crystal & symmetry & method & result \\
\hline
Cr1 O6 Ta1 Ti1 & P42nm & r²SCAN+U & largest atomic moment 2.42 μB; magnetisation 0.00 T; lead of parallel spins over the best other order -3 meV per magnetic atom \\
Sr2Ti2Ta3Fe4Sb5S2 & I-4m2 & r2SCAN & largest atomic moment 0.93 μB; magnetisation 0.00 T; size of the spin polarisation at Fermi level 0.00 % \\